Formula	Symmetry	Method	V/N [Å3/atom]
ordered Hg0.2Zn0.8S0.2Te0.8	I-4	LDA+U	25.9